- bromine-covered silicon (111) surface, reaction H2(g) + Br* → H* + HBr(g) (exchange with a surface group; the two bonds swap partners) at a surface Si atom, 1.15 nm² cell: r2SCAN+rVV10 zero-point energy correction to the activation energy from the adsorbed state -0.09 eV, zero-point correction to E_TS, with the separated reactants as the zero of energy 0.06 eV, zero-point vibrational energy (ZPVE) correction to the reaction energy between separated reactants and separated products 0.07 eV
- β-Si3N4(0001) with 6.0 NH2 and 6.0 NH per nm², reaction N-SiH(NMe2)2* + H → N-SiH(NMe2)* + HNMe2 (ligand's removal by a hydrogen atom; following N-H* + SiH(NMe2)3 → N-SiH(NMe2)2* + HNMe2; the grafted Si is bonded to one NH of the surface), 1.50 nm² cell: r2SCAN+rVV10 (remark: the saddle covers only part of the step) zero-point energy correction to the activation energy from the adsorbed state 0.03 eV, zero-point correction to E_TS, with the separated reactants as the zero of energy 0.12 eV
- amorphous SiO2 with 4.1 OH per nm², etch step (*O)3Si(OH) + H2O(g) → (*O)2Si(OH)2 + *OH (H2O breaking the Si-O back bond), at a site where one Si atom starts bonded to O at 1.59, O at 1.61, O at 1.64, O at 1.65 Å, 1.45 nm² cell: r2SCAN+rVV10 (remark: one patch of a glass that a learned potential made; one site of one small amorphous model; the surface is metastable, as it has a lower form) zero-point correction to the activation barrier from the adsorbed state -0.04 eV, ZPE(TS) − ZPE(separated reactants) 0.07 eV, zero-point energy correction to the pre-reaction adsorption energy 0.11 eV, ΔE_ZPE for the reaction, from isolated reactants to product 0.08 eV
- bare amorphous HfO2, etch step *HfBr2 + HBr(g) → *HfBr2-Br + H (on 1 O) (HBr splitting its H-Br bond; once the site has reacted with 2 HBr), 1.19 nm² cell: r2SCAN+rVV10 (remark: one patch of a glass that a learned potential made) zero-point correction to the activation barrier (from an intermediate) -0.06 eV, ZPE(TS) − ZPE(separated reactants) 0.10 eV, zero-point energy correction to the pre-reaction adsorption energy 0.05 eV
- Nb(110) with 0.8 Cl per nm² on its terrace, etch step *NbO + *Cl → NbOCl(g) (the Nb is an adatom, and takes Cl from the terrace), 1.23 nm² cell: r2SCAN+rVV10 (remark: the saddle may be that of another motion) zero-point correction to the activation barrier -0.01 eV
- unpassivated, adsorbate-free Si(001) surface, 2×1, reaction H2O(g) → OH* + H* (dissociative adsorption) at neighbouring atoms of two dimers in one row (bare Ge and bare Ge), 2.36 nm² cell: r2SCAN+rVV10 (remark: the adsorbed state is at another site) zero-point energy correction to the activation energy from the adsorbed state -0.17 eV, ΔZPE_ads before reaction 0.11 eV
- clean Ge(001)-2×1, strained by −1.5% in its plane, reaction SiH2Cl2(g) → SiHCl2* + H* (dissociative adsorption) at the two atoms of one dimer (bare Ge and bare Ge), 2.48 nm² cell: r2SCAN+rVV10 zero-point energy correction to the activation energy from the adsorbed state -0.06 eV, zero-point correction to E_TS, with the separated reactants as the zero of energy -0.04 eV, ΔZPE_ads before reaction 0.01 eV, change in zero-point energy from the separated reactants to the product 0.00 eV
- NH₂- and H-covered AlN(101̄0), each outermost Al bearing one NH₂ and each outermost N one H, reaction N-H* + AlBr3 → N-AlBr2* + HBr (first ligand exchange), 0.93 nm² cell: r2SCAN+rVV10 zero-point energy correction to the activation energy from the adsorbed state -0.01 eV, zero-point correction to E_TS, with the separated reactants as the zero of energy 0.05 eV, ΔZPE_ads before reaction 0.05 eV, zero-point vibrational energy (ZPVE) correction to the reaction energy between separated reactants and separated products -0.14 eV
- F/H-terminated GaN(101̄0) (one F per surface Ga, one H per surface N), etch step *NH + HF(g) → F (on 1 Ga) + *NH-H (HF splitting its H-F bond), 0.99 nm² cell: r2SCAN+rVV10 ZPE correction to the activation energy from the adsorbed state -0.10 eV, ZPE correction to E_TS (referenced to the separated reactants) -0.01 eV, ZPE correction to E_ads (before reaction) 0.08 eV, ΔZPE_rxn (separated reactants → product) 0.12 eV
- H-precovered Si₀.₇₅Ge₀.₂₅(001)-(2×1), reaction site excepted, under −1.0% epitaxial strain to match Si, reaction Cl* + H* → HCl(g) (recombinative desorption) at the two atoms of one dimer (Ge-Cl and Ge-H), 2.36 nm² cell: r2SCAN+rVV10 (remark: one random arrangement of the alloy) zero-point correction to the activation barrier -0.06 eV, change in the reaction energy on including ZPE, with the products fully separated -0.06 eV
- hydroxylated α-Al₂O₃(0001) with 15.3 bridging OH/nm², reaction O-H* + O-Mg(C5H5)* → (O)2Mg* + CpH (later ligand exchange; following O-H* + MgCp2 → O-Mg(C5H5)* + CpH; the grafted Mg is bonded to one O and two OH of the surface), 1.37 nm² cell: r2SCAN+rVV10 zero-point correction to the activation barrier -0.10 eV, change in the reaction energy on including ZPE, with the products fully separated -0.04 eV